Computed values

| Formula | Symmetry | System | Method | Calculated Eg^dir [eV] |
|---|---|---|---|---|
| Ge5C3 | I-42m | using the Si5C3 cell parameters | HSE06 | 0.927 |